Task: estimate the HSE06 result for KRb₄AuO₂Te (No. 123).
Answer: volume 33.5 Å³ per atom

Q: What does r2SCAN give for Hf₂Zr₆AsP₇ (No. 123) (long dopant–dopant distance)?
A: The density of states within about 0.4 eV of the Fermi level is 0.430 states/eV per atom and the interaction energy of the pair (negative for attraction) is 0.070 eV.